[RPBE ΔSCF on r2SCAN+rVV10 geometries] clean Cu(100) surface, surface Cu atom (bonded to 8 Cu, and to C of the adsorbate; 0.1 Å above the adsorbate-free surface's top heavy atom) beside intact adsorbed acetylacetone (enol), adsorbed at a surface density of 0.99 × 10¹⁴ per cm² (remark: its lab check passed, but had no case like this): Cu 2p3/2 BE (vs. E_F, one-point calibration to experiment) = 932.81 eV, ΔE_B(Cu 2p3/2) relative to the substrate line = 0.00 eV
[PBEsol on HSE06 geometries] 2H-AlN, titanium-on-aluminum substitution neighboring a calcium-on-aluminum substitution, charge +1, spin 1/2, about C1 symmetry, nucleus: Al with 4 N at 1.86 to 1.94 Å, 1.94 Å from the atom with the most spin (remark: the isotropic part lacks core polarization): a_iso(²⁷Al) = -15.0 MHz, b(²⁷Al) = (A_∥ − A_iso)/2 = 0.61 MHz
[DFT (r2SCAN)] amorphous In-Ga-Zn oxide (In:Ga:Zn = 1:2:1), O atom (bonded to 2 In and 1 Zn; 3.29 Å from the defect) at an O vacancy (charge 0; the missing O was bonded to 1 In and 2 Ga; nearest metals Ga at 1.6 Å, In at 1.9 Å, Ga at 2.4 Å, Zn at 2.8 Å and In at 3.6 Å) (remark: not checked against measurements; a learned potential made the glass; with the core hole its sign may differ): O 1s XPS binding energy shift (initial-state approximation) referenced to the mean of all O sites in the defect-free film = -0.71 eV, initial-state O 1s core-level shift (CLS) from the same atom's binding energy in the pristine structure = -0.29 eV
[DFT (PBEsol)] amorphous InGaZnO4 with 6.9 OH/nm², band of the bend of NH bonded to C and Si (mixed with the antisymmetric deformation of CH3 bonded to C; the higher in wavenumber of 2 such; one mode per cell) at the reacting site before the step O-H* + O-SiH2(NHtBu)* → (O)2SiH2* + tBuNH2 (earlier: SiH2(NHtBu)2 binds at O-H and loses NHtBu as tBuNH2), cell covering 1.2 square nanometres (remark: not checked against measurements; one small patch, and a learned potential made the glass; rough, from few k-points): IR band intensity per simulation cell (sum over both field directions parallel to the surface) = 6.8 km/mol
[RPBE//rev-vdW-DF2] the reaction Al(iPr-amd)(CH3)* → Al(CH3)* + iPr-amd* on Co(0001), iPr-amd: N,N'-diisopropylacetamidinate: E_a from the adsorbed reactant = 0.94 eV
[rev-vdW-DF2] clean Ir(111) surface, band of the skeletal bend at N bonded to two C and two Ir (mixed with the rock of CH3 bonded to N; the highest in wavenumber of 3 such; one mode per cell) at the reacting site after the step Ti(NMe2)4 → Ti(NMe2)3* + NMe2*, cell covering 1.0 square nanometres (remark: such values missed their lab check in r2SCAN+rVV10; the product may have lower forms): harmonic frequency ω = 522 1/cm
[DFT (r2SCAN)] amorphous In2O3, In atom (bonded to 5 O; 3.43 Å from the defect) at an O vacancy (charge 0; the missing O was bonded to 4 In; nearest metals In at 2.0 Å, In at 2.2 Å, In at 2.5 Å, In at 2.5 Å and In at 3.4 Å) (remark: such values missed their lab check, which had only other elements; a learned potential made the glass; it may ionize in a larger cell): ¹¹⁵In C_Q = 262 MHz, asymmetry parameter η of the electric field gradient tensor = 0.12
[ωB97M-V//r2SCAN+rVV10] chlorinated rutile TiO2(110) (2.6 terminal Cl/nm², 2.6 bridging Cl/nm²), etch step *TiCl2 + HF(g) → *TiCl2-F + H (on 1 O), where F is shared with Ti (HF splitting its H-F bond), site with four Ti–O bonds (1.83, 1.84, 1.96, 2.01 Å) and two Ti–Cl bonds (2.47, 2.50 Å) on one Ti in the starting structure, 1.15 nm² per cell (remark: not checked against measurements; a higher saddle may lie on the way; includes the strain of a crowded layer; sensitive to the slab's thickness; the saddle covers only a later part of the step): ΔE‡ relative to the adsorbed state = 1.34 eV, relative energy of the transition state, with the separated reactants as zero = 0.44 eV
[LAK ΔSCF on r2SCAN geometries] amorphous InZnO_x (In/Zn = 1/1), O atom (neighbours Zn at 1.92 Å (which has 4 O), Zn at 2.01 Å (4 O), In at 2.22 Å (5 O), In at 2.27 Å (6 O)), defect-free quenched configuration #7 (remark: not checked against measurements; a learned potential made the glass): XPS chemical shift ΔE_b of the O 1s level relative to its mean in the defect-free film = -0.23 eV
[DD-r2SCAN + one-dimensional multiphonon theory with HSE06 coupling] sapphire (Al2O3), germanium-on-aluminum substitution, net spin moment: 0 μB for charge +1, 1 μB for charge 0 (remark: one charge is never the lowest (negative U); from an extrapolated curve; near or past the s-wave limit, so it only shows fast capture; such values missed their lab check badly, and real capture can be far faster): direct non-radiative multiphonon capture cross-section for electrons at 300 K, defect initially in charge state +1 = 3.4e-13 cm²
[optB86b-vdW] an antiparallel bilayer of GaSe-type InS on ZrSe2 in AbC AccA stacking, sites lettered from the bottom, anions in capitals, strained to a common lattice (remark: not checked against measurements): VBM relative to the vacuum level above = -5.859 eV, CB edge position vs. top vacuum level = -5.304 eV
[RPBE//rev-vdW-DF2] adlayer of MeCp on Si-terminated HfSi(210) (axes b < c < a), 2.14 nm² of surface per periodic cell (remark: not checked against measurements): E_form per adsorbate (mean, 0.5 nm⁻², reference states CH4(g), H2(g)) = 6.64 eV, E_form per adsorbate (mean, 0.9 nm⁻², reference states CH4(g), H2(g)) = 6.64 eV, E_form per adsorbate (mean, 1.4 nm⁻², reference states CH4(g), H2(g)) = 6.68 eV, E_form per adsorbate (mean, 1.9 nm⁻², reference states CH4(g), H2(g)) = 6.70 eV, E_form per adsorbate (mean, 2.3 nm⁻², reference states CH4(g), H2(g)) = 7.01 eV, E_form per adsorbate (mean, 2.8 nm⁻², reference states CH4(g), H2(g)) = 7.26 eV
[r2SCAN+rVV10] 4H-SiC(11-20), clean before adsorbing 11.2 F nm⁻², simulation cell with a 1.07 nm² cross-section parallel to the surface (remark: a rebuilt layer, which a real surface needn't reach): broken backbonds per supercell = 9
[PBE0-D3(BJ)//ωB97X-D3(BJ)] the gas-phase abstraction RhH(CO)4 + O → Rh(CO)4 + OH (remark: the same calculation in ωB97M-V missed its lab check on transition metals' reaction enthalpies): enthalpy change of the reaction at 298 K = -152.0 kJ/mol
[PBEsol on r2SCAN geometries] ScAl (Pm-3m, no. 221), vacancy-mediated migration of niobium, replacing aluminum, with an aluminum-site vacancy as its partner (remark: not checked against measurements): solute–vacancy binding enthalpy at 0 K (positive when the pair is bound) = -0.15 eV
[optB88-vdW//rev-vdW-DF2] CH3CH2I on Mo(110) with 8.9 preadsorbed Cl atoms per nm², 1.12 nm² of surface per periodic cell (remark: the same calculation in rev-vdW-DF2 missed its lab check on clean surfaces; it binds differently on the clean surface): change in adsorption energy relative to the clean surface (positive = weaker binding) = 0.98 eV